Computed values

With ΔSCF r2SCAN with Berry-phase dipoles, we obtain for NV⁻ in 3C-SiC at (−1, −1, −1)% strain a linear Stark dipole along the z axis of 0.528 D.